hybrid DFT (HSE06) predicts that Na4WO5 (space group I4) has a theoretical energy gap of 5.27 eV.
DFT (PBEsol) gives monoclinic CoPdPt6Ni6 (space group Cm) a theoretical energy gap of 0.00 eV.
GAM gives Ba2MnP2O8 (space group C2/m) (+1.6% biaxial strain in the (001) plane, other dimensions held) a theoretical energy gap of 1.04 eV.
hybrid DFT (HSE06) predicts that trigonal PbCd2Se3 (space group P3m1) has a theoretical energy gap of 1.62 eV.
rev-vdW-DF2 gives monoclinic AsFCl2 (space group Cm) (at p = 2 GPa) a theoretical energy gap of 3.06 eV.
N12-SX gives Mg3CdO4 (space group Cmmm) a theoretical energy gap of 4.11 eV.
DFT (r2SCAN) predicts that monoclinic NiPtTe10 (space group C2/m) ((001) in-plane biaxial strain of +1%) has a theoretical energy gap of 0.00 eV.
WC gives orthorhombic Sc4BiSe3 (space group Pmmm) a theoretical energy gap of 0.00 eV.
hybrid DFT (HSE06) predicts that monoclinic CsHS (cesium bisulfide) (space group P2_1/m) has a theoretical energy gap of 4.21 eV.
PBEsol+SOC gives tetragonal MnAg3 (space group I4/mmm) (remark: not the ground state) a theoretical energy gap of 0.00 eV.
DFT (r2SCAN) predicts that CaAu2Sn7 (space group I4/mmm) (+2.25% uniaxial strain along [001], other dimensions held) has a theoretical energy gap of 0.00 eV.
BEEF-vdW predicts that AuCuSb (space group P213) has a theoretical energy gap of 0.00 eV.
PBEsol+DMFT predicts that Ni3Cd (space group Pmm2) has a theoretical energy gap of 0.00 eV.
DFT (r2SCAN) gives monoclinic C2H4N2Se2 (space group P2_1/c) a theoretical energy gap of 1.97 eV.
r²SCAN50 gives triclinic InGaB2As4 (space group P1) a theoretical energy gap of 2.98 eV.
DFT (PBEsol) gives Zr8Rh2FeNi (space group P4212) (-2.25% biaxial strain in the (001) plane, other dimensions held) a theoretical energy gap of 0.00 eV.
HISS predicts that RhCu3Ag2 (space group Amm2) has a theoretical energy gap of 0.00 eV.
DFT (r2SCAN) predicts that LaRhSi2 (space group Cmcm) (+2% uniaxial strain along [010]) has a theoretical energy gap of 0.00 eV. In experiments on unstrained LaRhSi2 (oC16 (CeNiSi2 type), Cmcm), the band gap is 0 eV (a metal, no gap).
HSE12s gives cubic TiNiAgAl (space group F-43m) a theoretical energy gap of 0.00 eV.
PBE0 gives orthorhombic La4NiO8 (space group Cmmm) a theoretical energy gap of 2.81 eV.
MS-PBEl predicts that cubic LaAuO3 (space group Pm-3m) has a theoretical energy gap of 0.00 eV.
DFT (PBEsol) predicts that tetragonal LaLuBi2 (space group P4/mmm) has a theoretical energy gap of 0.00 eV.
hybrid DFT (HSE06) gives tetragonal Mo2RhAl (space group P4/mmm) a theoretical energy gap of 0.00 eV.
HSEsol gives orthorhombic IrB (iridium monoboride) (space group Cmcm) ((010) in-plane biaxial strain of -1.5%) a theoretical energy gap of 0.00 eV.